Simulation summary

According to LDA, the (11-20) surface of InVSe2 (space group P-6m2) (6.6 Å film) (remark: doubtful: it includes the strain energy of another functional's geometry) has a surface formation energy of 0.98 J m-2. At the SOGGA level, AlW(110) surface (space group P4/nmm) (11.5 Å thick film) shows a surface formation energy of 2.33 J m-2. At the r²SCAN level, the (010) surface of La5YSb6 (space group C2/m) (6.8 Å film) shows a surface formation energy of 1.07 J m-2. According to PET-OMat-S (machine-learned potential), Ga$_{2}$TiZr$_{2}$(100) surface (space group P4/mbm) (3.5 Å thick film) has a surface formation energy of 1.94 J m-2. At the PBEsol level, the (100) surface of PbSn4SeTe4 (space group I4/mmm) (4.4 Å film) shows a surface formation energy of 0.26 J m-2. At the MACE-MPA-0 (machine-learned potential) level, the (110) surface of Pt4PdNi5 (space group P4/mmm) (7.6 Å film) shows a surface formation energy of 1.93 J m-2. At the EAM (force field) level, Co$_{2}$CuPt$_{3}$(101) surface (space group P4/mmm) (7.8 Å thick film) shows a surface formation energy of 2.62 J m-2. At the TM level, CoNi$_{4}$(110) surface (space group I4/m) (3.9 Å thick film) (remark: doubtful: it includes the strain energy of another functional's geometry) shows a surface formation energy of 3.16 J m-2. According to vdW-DF2, Ir$_{7}$Rh$_{2}$(11$\bar{2}$0) surface (space group P$\bar{3}$1m) (7.0 Å thick film) (remark: doubtful: it includes the strain energy of another functional's geometry) has a surface formation energy of 2.17 J m-2. At the HISS+SOC level, HfN$_{2}$Nb(100) surface (space group Pbcm) (12.2 Å thick film) (remark: doubtful: it includes the strain energy of another functional's geometry) shows a surface formation energy of 2.63 J m-2. According to HSE12s, PdTa$_{3}$(100) surface (space group Cmmm) (5.2 Å thick film) (remark: doubtful: it includes the strain energy of another functional's geometry) has a surface formation energy of 2.71 J m-2. According to r²SCAN, the (100) surface of CsCuF3 (space group P4/mbm) (12.9 Å film) (remark: doubtful) has a surface formation energy of 0.30 J m-2.